## In2TeS in P1
r2SCAN+D3(BJ) results
highest phonon frequency at q = 0 for the cell used in the calculation: 265.8 cm-1

## MnP-type iridium monosilicide
PBEsol results
DOS within ~0.4 eV of EF: 0.385 states/eV per atom